Simulation summary

monoclinic LiTlIn2I4 in P2/m by r2SCAN+rVV10 shifted to the HSE06 gap → refractive index in the long-wavelength limit 2.48, ε_inf 6.14, refractive index at a wavelength of 589 nm 2.78, long-wavelength birefringence 0.057, Δn at 589 nm 0.061, direct absorption edge (α = 1 μm⁻¹) 2.00 eV
orthorhombic NpBr3Cl in Pmma by r2SCAN+rVV10 shifted to the HSE06 gap → refractive index in the long-wavelength limit 1.95, ε_inf 3.80, refractive index at a wavelength of 589 nm 2.02, long-wavelength birefringence 0.189, Δn at 589 nm 0.224, νd 15